{"formula": "AlCl3* on Al/Ni-terminated NiAl(110) precovered with 8.5 CO/nm²", "case": "simulation cell of 0.94 nm² in the surface plane", "xc": "RPBE//rev-vdW-DF2", "remark": "a rough estimate, and no saddle; the path's top lies elsewhere", "energy cost of forcing the molecule through the layer, with respect to the gas [eV]": 2.76}
{"formula": "the reactant complex of the gas-phase abstraction Ru(CH2CHCHCH2)(PhEt) + Br → Ru(cyclo[C(CH2CH2)CHCHCHCHCH])(CH2CHCHCH2) + HBr", "case": "doublet; PhEt: ethylbenzene", "xc": "r2SCAN-D4//ωB97X-D3(BJ)", "remark": "not checked against measurements", "relative enthalpy at 298 K (vs. separated reactants) [kJ mol⁻¹]": -134.8}
{"formula": "Ni (nickel)", "sg": "No. 225", "case": "B–vacancy complex, ferromagnetic, equilibrium vacancy concentration, B2H6 and H2 at 1 bar each, assuming no compound formation", "xc": "r2SCAN on rescaled RPBE geometries", "remark": "not checked against measurements; this functional tends to overestimate metals' moments", "log10 of the boron solubility (atoms per host atom) at 100 °C": -4.9}
{"formula": "gaseous PdCl2(PMe3)", "case": "name: dichloro(trimethylphosphine)palladium", "xc": "G0W0@ωB97X-D3(BJ)//ωB97X-D3(BJ)", "remark": "not checked against measurements", "BE of occupied level 13 (levels counted from the highest, degeneracies grouped) [eV]": 14.7, "BE of occupied level 14 (levels counted from the highest, degeneracies grouped) [eV]": 15.3, "BE of occupied level 15 (levels counted from the highest, degeneracies grouped) [eV]": 16.0, "BE of occupied level 16 (levels counted from the highest, degeneracies grouped) [eV]": 16.5, "BE of occupied level 17 (levels counted from the highest, degeneracies grouped) [eV]": 19.2, "BE of occupied level 18 (levels counted from the highest, degeneracies grouped) [eV]": 23.3}
{"formula": "ZnInGaO4 (IGZO)", "sg": "No. 160", "case": "W-for-In substitution (W_In), ordered model, q = +2, S = 1/2", "xc": "r2SCAN meta-GGA", "nearest-neighbor W–O distance [angstrom]": 1.96, "W–O stretching force constant for the nearest O atom [eV/Å²]": 7.5, "W–O distance (2nd to 3rd nearest O atoms) [angstrom]": 1.98, "radial force constant k_r between W and each of the 2nd to 3rd closest neighbouring O atoms [eV/Å²]": 6.9, "distance from W to each of its 4th through 6th closest O neighbors [angstrom]": 2.02, "W–O stretching force constant for the 4th to 6th nearest O atoms [eV/Å²]": 6.4}
{"formula": "monoclinic HfO2", "sg": "P21/c", "case": "Br on O's site, charge 0, spin 1/2, on the O site with 3 Hf at a mean 2.08 Å, about C1 symmetry, nucleus: Br with 3 Hf at 2.49 to 2.68 Å and 4 O at 2.60 to 2.84 Å, part of the defect, 2.49 Å from the atom with the most spin", "xc": "DD-PBE0 on HSE06 geometries", "⁷⁹Br nuclear quadrupole coupling constant (NQCC), eQV_zz/h [MHz]": -85.5, "Voronoi spin population of the atom [electrons]": 0.014}
{"formula": "H-terminated Ge(100)-(2×1) (one H per dimer atom)", "case": "etch step (*Ge)2(*GeH)GeBr + H2O(g) → (*Ge)2GeBr(OH) + *GeH2 (H2O breaking the Ge-Ge dimer bond), periodic slab with a lateral area of 1.28 nm²", "xc": "transition-state theory on HSE06-D3(BJ)//r2SCAN+rVV10 with a ωB97M-V cluster correction", "remark": "r2SCAN+rVV10 missed its lab check on barriers", "log10 of the reaction rate per free site in s⁻¹ from the gas phase at 1 Torr and 25 °C": -17.8, "log10 of the reaction rate per free site in s⁻¹ from the gas phase at 1 Torr and 250 °C": -9.1, "log10 of the reaction rate per free site in s⁻¹ from the gas phase at 1 Torr and 600 °C": -4.4, "log10 of the elementary-step rate constant in s⁻¹ from the adsorbed state at T = 25 °C": -11.9, "log10 of the elementary-step rate constant in s⁻¹ from the adsorbed state at T = 250 °C": -1.9}
{"formula": "Ba-Ta co-doped Pbcn Hf0.5Zr0.5O2 (6.25 cat.% Ba, 12.5 cat.% Ta)", "case": "0 GPa, Hf13Zr13Ta4Ba2O64 quasirandom supercell, single configuration", "xc": "r2SCAN meta-GGA", "remark": "not checked against measurements", "shortest pseudocubic lattice parameter [angstrom]": 4.962, "second-longest pseudocubic lattice parameter [angstrom]": 5.258, "length of the longest pseudocubic cell edge [angstrom]": 5.708}
{"formula": "otherwise clean Si(001)-2×1, with its top layer of Ge", "case": "reaction SiH2Cl* → SiHCl* + H* (decomposition of an adsorbed fragment; the group's H moves to a surface Ge atom that is two bonds from its site) at the two atoms of one dimer (Ge-SiH2Cl and Ge-Cl), 2.36 nm² cell", "xc": "HSE06-D3(BJ)//r2SCAN+rVV10", "remark": "not checked against measurements; the reference surface relaxed to a lower form", "E_rxn [eV]": 0.98, "ΔE_r (product at best site found) [eV]": -0.26}
{"formula": "a-InGaZnO (In:Ga:Zn = 2:1:3)", "case": "O atom (bonded to 2 In, 1 Ga and 1 Zn; 3.64 Å from the defect) at interstitial H (charge +1; as a hydroxyl; nearest metals Zn at 2.6 Å, Ga at 2.8 Å, In at 2.8 Å, In at 2.8 Å and Ga at 2.9 Å)", "xc": "r2SCAN meta-GGA", "remark": "not checked against measurements; a learned potential made the glass; includes a lasting rearrangement of the glass; without the cell's charged background, about 0.2 eV higher per unit of positive charge; with the core hole its sign may differ", "ΔE_B(O 1s, initial state) with respect to the pristine-film O average [eV]": -0.37, "O 1s BE shift (initial state only, same atom, defective minus pristine) [eV]": -0.33}
{"formula": "bare (100) surface of ZrN", "case": "ordered monolayer of the phosphonic acid C6H7O3P (R-PO(OH)2 → RPO3H* + ½ H2, R = phenyl), Γ = 4.77 molecules nm⁻², 2/cell", "xc": "rev-vdW-DF2", "remark": "not checked against measurements", "reaction energy per molecule relative to the uncoated surface and gas-phase molecules (negative = favorable) [eV]": -4.13, "reaction energy per unit area relative to the uncoated surface and gas-phase molecules (negative = favorable) [eV/nm²]": -19.7, "work function of the surface without the monolayer [eV]": 2.75}
{"formula": "amorphous In2O3", "case": "reaction In-O + NH3 → In-NH2 + H-O of one molecule with one In-O bond, at one 2.21 Å bond picked for a low transition state, with the attacked In bonded to 5 O, and the leaving O to 4 In at angles of 86°, 94° and 146° to the bond", "xc": "transition-state theory on r2SCAN+rVV10", "remark": "not checked against measurements; a learned potential made the glass; other bonds change too; no tunnelling or back reaction", "log₁₀(k_0/s⁻¹) at 25 °C, with the zero-point term absorbed into the prefactor k_0": 13.7, "log₁₀(k_0/s⁻¹) at 400 °C, with the zero-point term absorbed into the prefactor k_0": 13.5, "log₁₀(k_0/s⁻¹) at 900 °C, with the zero-point term absorbed into the prefactor k_0": 13.5}
{"formula": "Bi/Ta co-substituted anatase TiO2 with 1 Bi and 1 Ta on the Ti sublattice per 16 f.u.", "case": "lowest-energy config. found, stress σ = 0, s.g. P1, ideal anatase axes a ≤ b", "xc": "DFT (PBEsol)", "remark": "not checked against measurements; includes local shifts around the defects", "site-averaged Ti polar displacement δ_a [angstrom]": 0.006, "average polar shift of Ti in the b direction [angstrom]": 0.009, "site-averaged Ti polar displacement δ_c [angstrom]": 0.028}
{"formula": "OH-terminated α-cristobalite SiO2(101) with 4.9 single Si-OH groups per nm²", "case": "band of the Si-O stretch of OH bonded to Hf and Si (one mode per cell) at the reacting site before the step O-HfCl3* + MeNH2 → O-HfCl2(NHMe)* + HCl (earlier: HfCl4 binds at O-H and loses Cl as HCl), lateral cell size 1.6 nm²", "xc": "rev-vdW-DF2", "average length of the bonds undergoing the stretching vibration [angstrom]": 1.688}
{"formula": "hydroxylated monoclinic ZrO2 (-111) facet with 4.5 μ-OH groups per nm²", "case": "surface Zr atom (bonded to 6 O, and to N of the adsorbate; 1.6 Å below the adsorbate-free surface's top heavy atom) beside intact adsorbed N2H4, surface coverage 0.75 nm⁻²", "xc": "PBEsol ΔSCF on r2SCAN+rVV10 geometries", "remark": "its lab check passed, but had no case like this; less sure for a transition metal in a compound", "Zr 3d5/2 chemical shift referenced to the substrate's own Zr 3d5/2 line [eV]": -0.25}
{"formula": "ZrC (zirconium(IV) carbide)", "sg": "No. 225", "case": "solute Co atoms, chemical-potential range limited by precipitation of the pure elements or by vacancies forming spontaneously, without other compounds as competing phases", "xc": "PBEsol on r2SCAN geometries", "remark": "not checked against measurements", "activation energy for interstitial diffusion at equilibrium under Zr-rich conditions, referenced to the most stable site [eV]": 2.20, "activation energy for interstitial diffusion at equilibrium under C-rich conditions, referenced to the most stable site [eV]": 1.87}
{"formula": "the reaction Ir(CH2CHCH2)3* + O* → Ir(CH2CHCH2)2(CH2CCH2)* + OH* on Ir(211) precovered with 7.7 O per nm²", "case": "1.82 nm² cell", "xc": "rev-vdW-DF2", "remark": "this method missed its lab check on clean surfaces' barriers; the surface itself rearranges; the layer rearranges into a higher form than its reference, and a lower one may exist", "E_TS − E_IS, with the reactants adsorbed separately as the initial state [eV]": 0.86}
{"formula": "bare (110) face of InP", "case": "reaction Te(C2H5)2(g) → TeC2H5* + C2H5* (dissociative adsorption; TeC2H5 goes to the In atom and C2H5 to the P atom) at two bonded surface atoms (bare In and bare P), periodic cell with a 1.47 nm² cross section", "xc": "r2SCAN+rVV10", "remark": "charges from the smooth valence density", "Bader charge Q_B (reacting P, TS) [e]": -0.77, "Bader charge Q_B (reacting In, TS) [e]": 0.85, "Bader charge Q_B (reacting Te, TS) [e]": 0.00, "Bader charge Q_B (reacting C, TS) [e]": -0.10}
{"formula": "calcium-doped ZnO, hexagonal BN-like polymorph with planarity enforced, 25% cation-site doping", "case": "epitaxially strained to the (0001) plane of the wurtzite phase at 0% biaxial strain, single Zn36Ca12O48 SQS", "xc": "DFT-LDA", "remark": "not checked against measurements", "cell length a [angstrom]": 3.324, "c-axis lattice parameter [angstrom]": 4.756}
{"formula": "reaction Mo(CH2CHCH2)Cp(CO)2* + H* → MoCp(CO)2* + CH3CHCH2* on Mo(110) precovered with 4.6 H per nm²", "case": "simulation cell of 1.75 nm² in the surface plane", "xc": "rev-vdW-DF2", "remark": "this method missed its lab check on clean surfaces' barriers; a bond is so stretched that an adsorbate may be little more than its pieces; an adsorbed state may be short-lived; a lower path, on which other bonds change too, may exist; the barrier may be too low, as DFT didn't follow the whole path; DFT didn't follow the whole path", "E_TS − E_IS, with the reactants adsorbed separately as the initial state [eV]": 1.05}
{"formula": "sapphire (aluminium oxide)", "case": "Cl-Cl pair (Cl_O–Cl_O), minimum-energy configuration at every charge state", "xc": "HSE06 hybrid DFT", "remark": "not checked against measurements", "E_f(strained) − E_f(unstrained) for q = +2 at E_F = E_VBM, hydrostatic ΔV/V_0 = -1.5% [meV]": 607, "E_f(strained) − E_f(unstrained) for q = +2 at E_F = E_VBM, hydrostatic ΔV/V_0 = +1.5% [meV]": -597, "formation enthalpy change of the defect in charge state +2 with -2% equibiaxial strain in the (001) plane, Fermi energy at the valence-band edge [meV]": 1218, "formation enthalpy change of the defect in charge state +2 with +2% equibiaxial strain in the (001) plane, Fermi energy at the valence-band edge [meV]": -744, "ΔE_form (-1% strain, uniaxial stress ∥ [100], q = +2, E_F at VBM, most stable orientation) [meV]": 192, "ΔE_form (+1% strain, uniaxial stress ∥ [100], q = +2, E_F at VBM, most stable orientation) [meV]": -161}
{"formula": "aniline adsorbed on AlN(10-10), with one OH on each top Al and one H on each top N", "case": "coverage 1.08 per nm², intact", "xc": "ωB97M-V//r2SCAN+rVV10", "remark": "not checked against measurements; the surface is metastable, as it has a lower form", "binding energy to the surface (negative if bound) [eV]": -0.69}
{"formula": "tetragonal rutile tin(IV) oxide", "case": "Mn-for-Sn substitution (Mn_Sn), charge -1, spin 2, about C2h symmetry, nucleus: O with 2 Sn at 2.04 Å and 1 Mn at 2.05 Å, 2.05 Å from the atom with the most spin, mean of 2 alike", "xc": "HSE06 hybrid DFT", "isotropic ¹⁷O HFCC [MHz]": -7.21, "electron–nuclear dipolar coupling constant T for ¹⁷O (A∥ = A_iso + 2T) [MHz]": 0.41, "electric quadrupole interaction constant eQV_zz/h of O-17 [MHz]": 6.53, "quadrupolar asymmetry parameter η_Q": 0.21, "Voronoi spin population of the atom [electrons]": 0.021, "atomic s spin population ρ_s (PAW sphere) [electrons]": 0.003}
{"formula": "Al_6 on clean rutile TiO2(110)", "case": "most favorable adsorption geometry found, cluster unreacted with the surface", "xc": "DFT (PBEsol)", "remark": "the same calculation in r2SCAN+rVV10 missed its lab check; a much lower form counts as reacted only by a slightly stretched bond; rests on an intact structure that is metastable against reacting with the surface; the program warned about an electronic state; depends on the slab's thickness", "E_form per atom (vs. bulk metal) [eV]": -0.05, "E_b/n relative to isolated gas-phase atoms (positive = bound) [eV]": 3.86}